Compound; Symmetry; System; Theory; Remark; Surface energy γ [J m-2]
RbKNaSb; F-43m; (110) surface, 11.5 Å film; MS2; doubtful: it includes the strain energy of another functional's geometry; 0.28
(100) SrRh2SiAs surface; I4mm, tetragonal; t_film = 6.2 Å; r²SCAN+D3(BJ); -; 1.53
strontium phosphide Sr2P; Fd-3m, cubic; (001) facet, t_film = 12.5 Å; DFT-HSE06; doubtful: it includes the strain energy of another functional's geometry; 0.43
(001) B1 NpS surface; -; t_film = 5.4 Å; PBEsol+SOC; -; 1.15